Computed values

monoclinic La3B2C2N2 in C2/m, #12
functional: CHGNet 0.3.0 (machine-learned potential)
V/N: 16.1 Å^3/atom

tetragonal CoNi5Cu4 in P4/mmm, #123
functional: DFT-r2SCAN
density of electronic states g(E) within roughly 0.2 eV on either side of the Fermi level: 0.875 states/eV per atom
maximum spin magnetic moment on a single atom: 2.092 Bohr magnetons

GaAl6P7 in R3m
functional: DFT-PBEsol
V/N: 20.4 Å^3/atom

rhombohedral bismuth ferrite in R3c, #161, strained +3.6% in shear between [0001] and [11-20]
functional: DFT-r2SCAN
maximum spin magnetic moment on a single atom: 3.874 Bohr magnetons
strain energy per atom: 1.663 meV atom⁻¹
shearing stress (τ): 1.193 GPa
lab value: unstrained BiFeO3 (R3c): ordered moment = 3.75 μB (for Fe)